First-principles data

r2SCAN+rVV10 predicts that a surface Rh atom (bonded to 9 Rh, and to 2 Si of the adsorbate; 0.2 Å above the adsorbate-free surface's top heavy atom) beside reacted Si2H6 (split into H2Si2 (on Rh) and 4 × H (on Rh)) on bare Rh(111) (coverage 1.01 per nm²) (remark: other products may be lower) has a smallest bonded Rh–Rh distance of 2.66 Å, a max. Rh-Rh bond distance of 2.79 Å and a surface–adsorbate Rh–Si bond length of 2.31 Å.